aqueous cleavage of the Si-O bond of SiH-O at a corner of the cage Si4O6, whose other corners bear H (a cluster model of hydrogen silsesquioxane) by HF, 3 further explicit waters, etchant at 1 mol/L, associative path | LC-ωPBE-D3(BJ)/SMD//B3LYP-D4 (remark: this method missed its lab check) | Gibbs free energy barrier at 25 °C (largest rise from the reactants or any preceding minimum): 39.9 kJ/mol | log10(k$_{Eyring}$/s⁻¹) per bond at 25 °C with 1 mol/L etchant: 5.8
amorphous phase of In-Ga-Zn-O with 1:1:2 cation stoichiometry, In atom (with a share of the trapped electrons; neighbours O at 2.08, 2.26, 2.32 and 2.40 Å; nearest metal Zn at 2.64 Å; 3.47 Å from the defect) at interstitial H (charge -1; as a hydroxyl; nearest metals Zn at 2.3 Å, Zn at 2.4 Å, In at 2.5 Å, Ga at 2.6 Å and Ga at 2.8 Å) | HSE06 ΔSCF on r²SCAN geometries (remark: not checked against measurements; a learned potential made the glass; it may ionize in a larger cell; metals trap two of the electrons, and in HSE06 such forms are almost never as stable as charge +1; without the cell's charged background, about 0.2 eV higher per unit of positive charge) | In 3d chemical shift in binding energy, referenced to the average of all In sites in the defect-free film: -0.99 eV
hexagonal BN, As$_{\mathrm{B}}$ defect | HSE06 (remark: a charge may not be stable; the host's gap may be too narrow) | ε(2+/+) − E$_v$: 0.62 eV | E$_c$ − ε(2+/+): 4.89 eV | ε(+/0) − E$_v$: 0.85 eV | E$_c$ − ε(+/0): 4.66 eV
a-HfO$_2$ with an OH site density of 6.7 sites/nm², reaction Ru(tmm)(CO)3 → Ru(tmm)(CO)2* + CO (Ru(tmm)(CO)3 = tricarbonyl(trimethylenemethane)ruthenium) at a full inhibitor layer of acetylacetone (enol) (bound by Hacac + OH* → C5H7O2* + H2O; 3.3 per nm²), less one molecule per cell,, 1.19 nm² cell, gas at 10 Pa | transition-state theory on optB88-vdW//r²SCAN+rVV10 (remark: not checked against measurements; from a constrained structure, not a true saddle; one patch of a glass that a learned potential made; with estimated vibrations) | log10 of the surface reaction rate constant relative to the adsorbed state, k in s⁻¹, T = 250 °C: -8.2
TaPtTe$_5$ [Cmcm, no. 63], r2SCAN structure, axes a < b < c | PBEsol (remark: without dispersion, so weakly bound layers or chains may lie too far apart) | v$_F$ (Fermi-surface average): 7.27 ×10⁵ m/s
amorphous phase of In-Ga-Zn-O with 1:3:2 cation stoichiometry, O atom (bonded to 2 Ga and 1 Zn; 3.95 Å from the defect) at interstitial H (charge +1; as a hydroxyl; nearest metals Ga at 2.5 Å, Zn at 2.7 Å, In at 2.8 Å, Ga at 3.4 Å and Ga at 3.4 Å) | HSE06 on r²SCAN geometries (remark: such values missed their lab check; a learned potential made the glass) | ¹⁷O C_Q: 4.81 MHz
(001)-oriented Si with an otherwise Cl-saturated 2×1 surface reconstruction, reaction SnCl2(g) → SnCl2* (addition to dangling bonds; the Sn atom bridges the two sites) at the two atoms of one dimer (bare Si and bare Si), 2.36 nm² cell | rev-vdW-DF2//r²SCAN+rVV10 (remark: not checked against measurements) | ΔE$_{rxn}$ (separated reactants → product): -1.01 eV
reaction H2* → 2 H* on Si-terminated tetragonal MoSi2(112) precovered with 16.9 F per nm², 1.24 nm² cell | rev-vdW-DF2 (remark: this method missed its lab check on clean surfaces' barriers; the barrier may be too high, as the path starts above the reactants' lowest state; the surface itself rearranges; the layer rearranges into a higher form than its reference, and a lower one may exist; may include a further rebuilding of the surface; the saddle is mainly another motion than the bond's breaking) | apparent activation energy relative to the gas-phase reactant: 1.20 eV
the reaction 2 WOF4(g) + 3 SiCl4(g) + 6 H2(g) → W(s) + WO2F2(g) + 3 SiF2(g) + 12 HCl(g) | ωB97M-V with measured sublimation enthalpies (remark: this method missed its lab check) | ΔH(298 K) of reaction: 8.59 eV
bare Ru(0001) surface, reaction MoO2Cl2 → MoO2Cl* + Cl* at a full inhibitor layer of 3-hexyne (bound by hexyne → C6H9* + ½ H2; 3.2 per nm²), 1.57 nm² cell, gas at 10 Pa | transition-state theory on rev-vdW-DF2//r²SCAN+rVV10 (remark: not checked against measurements; no saddle was found; the product can fall back, so it assumes a further step that takes 1 s; the products lie above the transition state; with estimated vibrations) | lg(r$_{net}$ / s⁻¹) per site, competing pathways excluded, T = 250 °C: -17.2 | lg(r$_{net}$ / s⁻¹) per site, competing pathways excluded, T = 400 °C: -16.4 | lg(r$_{net}$ / s⁻¹) per site, competing pathways excluded, T = 550 °C: -15.9
Sb single atom + 2 V_S (adjacent, both top layer) in free-standing 1H-MoS$_2$ monolayer, where it lands from above | r²SCAN+rVV10 | Bader charge on the Sb atom: 0.13 e | Hirshfeld atomic spin moment, Sb: 0.18 μB | net spin magnetization: 1 μB | closest Sb–Mo distance: 2.72 Å
amorphous phase of In-Ga-Zn-O with 2:1:1 cation stoichiometry, 10 O atoms (those within 4 Å of the defect) at interstitial H (charge -1; as H on metal; nearest metals Zn at 1.7 Å, Zn at 1.7 Å, In at 2.5 Å, Ga at 3.0 Å and Zn at 3.2 Å) | r²SCAN (remark: not checked against measurements; a learned potential made the glass; usually not the lowest form at this charge; without the cell's charged background, about 0.2 eV higher per unit of positive charge) | mean O 1s ΔBE (initial state, same atoms, defective minus defect-free): -0.18 eV
a-TiO$_2$ with an OH site density of 4.1 sites/nm², reaction O-H* + Ti(NMe2)4 → O-Ti(NMe2)3* + HNMe2 (Ti(NMe2)4 = tetrakis(dimethylamido)titanium) at a full inhibitor layer of bis(dimethylamino)dimethylsilane (bound by SiMe2(NMe2)2 + H* → SiC4H12N* + C2H7N; 2.0 per nm²), 1.46 nm² cell, gas at 10 Pa | transition-state theory on optB88-vdW//r²SCAN+rVV10 (remark: not checked against measurements; one patch of a glass that a learned potential made; with estimated vibrations) | k$_B$ T² d ln k/dT for the reaction from the adsorbed state at 250 °C: 0.48 eV | log10 of the surface reaction rate constant relative to the adsorbed state, k in s⁻¹, T = 250 °C: 4.3 | common logarithm of the rate coefficient for the reverse process (per second) at 250 °C: 11.0 | decadic logarithm of the reaction probability per incident molecule at 250 °C: -4.5
NiAl [Pm$\bar{3}$m, no. 221], Mn diffusion by exchange with a vacancy, on Ni's site, paired with a vacancy of Ni | optB86b-vdW on r²SCAN geometries (remark: not checked against measurements) | solute–vacancy binding enthalpy at 0 K (positive when the pair is bound): 0.04 eV
hexagonal MoTe$_2$, Ge$_{\mathrm{Te}}$ defect | r²SCAN+rVV10 with HSE06 band edges (remark: a lower state may be missing; such peaks were too low in GaN) | PL peak position for radiative hole capture by the -1 charge state: 0.58 eV
the reaction Mo((CH3)3CNH)((CH3)3CN)(NH2)* → Mo((CH3)3CNH2)((CH3)3CN)(NH)* on Mo/N-terminated β-Mo2N(001) | RPBE//rev-vdW-DF2 (remark: the program warned about an electronic state) | activation barrier relative to the adsorbed reactant: 1.03 eV
gaseous MnCp, name: (cyclopentadienyl)manganese | ωB97M-V//ωB97X-D3(BJ) | Mn 4s character of the excess-electron orbital in the relaxed anion: 87 % | added-electron orbital character not attributable to occupied free-atom shells (geometry-optimized anion): 9 % | r$_{rms}$ (added-electron orbital, anion at its optimized geometry): 2.3 Å
loss of one H atom from adsorbed SiH$_2$Cl$_2$ to the Co(0001) surface, leaving SiHCl$_2$* and H* | rev-vdW-DF2 (remark: this method missed its lab check; it probably has a faster way to split; no saddle was found on the path; a reactant or product has no intact minimum; further bonds break past the saddle) | top of the proposed energy profile, with the gas-phase reactant as the zero of energy: -0.32 eV
Ge–As pair (neutral atoms, isolated), lowest electronic state found, spin-unrestricted | scalar-relativistic r²SCAN | excess of α over β electrons at an interatomic distance of 1.2 Å: 1 | excess of α over β electrons at an interatomic distance of 1.3 Å: 1 | excess of α over β electrons at an interatomic distance of 1.4 Å: 1 | excess of α over β electrons at an interatomic distance of 1.5 Å: 1 | excess of α over β electrons at an interatomic distance of 1.6 Å: 1 | excess of α over β electrons at an interatomic distance of 1.8 Å: 1
H-loss channel forming MoO⁻ in DEA to gaseous Mo(O)H | r²SCAN-D4//ωB97X-D3(BJ) (remark: not checked against measurements; a ground state's spin is unsure) | 0 K thermochemical limit for the reaction: 2.00 eV
OH-functionalized amorphous SiO$_2$ at 4.1 OH/nm², etch step (*O)2SiCl2 + HCl(g) → (*O)SiCl3 + *OH (HCl breaking the Si-O back bond; once the site has reacted with 1 HCl), at the Si that starts bonded to O at 1.60, O at 1.61, Cl at 2.03 and Cl at 2.04 Å, whose 1.61 Å bond breaks, 1.45 nm² cell | r²SCAN+rVV10 (remark: not checked against measurements; one patch of a glass that a learned potential made; one site of one small amorphous model; the surface is metastable, as it has a lower form) | energy of adsorption before reaction (negative = favourable): -0.40 eV | reaction energy ΔE$_r$ (product relative to isolated reactants): -0.14 eV
aqueous-phase [Ru(C$_3$H$_2$O$_4$)(H$_2$O)$_4$]+, octahedral, doublet, ligand bound by 2 carboxyl O; ligand, in any protonation state: malonate | B3LYP-D4/C-PCM with 12 explicit outer waters | ⟨r(Ru–O_carboxyl)⟩: 2.010 Å | Ru–water bond distance (avg.): 2.071 Å | count of donated hydrogen bonds to outer-sphere water: 8 | number of H-bonds accepted by the solute from the outer waters: 4
CH$_3$CH on the (111) surface of nickel | RPBE//rev-vdW-DF2 (remark: the same calculation in rev-vdW-DF2 missed its lab check) | formation energy ΔE$_f$ with respect to gaseous CH$_4$ and H$_2$: 2.16 eV
gas-phase reaction AlH(CH3)F → AlF + CH4 | CCSD(T)//PBE0-D3(BJ) (remark: not checked against measurements) | reaction enthalpy at 298 K: 49.4 kJ/mol